formula, symmetry, case, theory, remark, result
MgY2Fe2, P4/mbm, -, DFT-PBE, -, lattice constant a 7.244 Å; lattice constant c 4.030 Å
In2GaP3, P3m1, -1% biaxial strain in the (0001) plane, MACE-MPA-0 (machine-learned potential), -, volume 24.5 Å³ per atom
MgPbO3, R3c, -, r2SCAN+rVV10, -, elastic constant C33 200.8 GPa; elastic constant C44 75.20 GPa; Poisson's ratio (Hill average) 0.272; longitudinal speed of sound in a polycrystal 5.520 km/s; transverse speed of sound in a polycrystal 3.089 km/s; elastic Debye temperature 447.9 K
nickel monosilicide (NiSi), F-43m, -, PW91, doubtful: it includes the strain energy of another functional's geometry, energy relative to the Pmmn structure 634.0 meV/atom
Y2Sc2AlInN6, P2/m, -, DFT-r2SCAN, -, electron effective mass 0.41 electron masses
Sn5Si3, Cm, -, DFT-HSE06, -, computed band gap 0.17 eV
InGaAs2, Cm, Cm order with 44% unlike pairs, DFT-PBE, -, volume 26.7 Å³ per atom
fluorite-type cobalt disilicide, Fm-3m, "+2% biaxial strain in the (001) plane, other dimensions held", GFN1-xTB (tight binding), -, lowest optical phonon at the zone centre (negative if imaginary) 259.3 cm⁻¹